HSE06 predicts that CuAgGa4As2S4 (C222) has an Ag–neighbour distance averaged over the 4 closest atoms of 2.528 angstrom.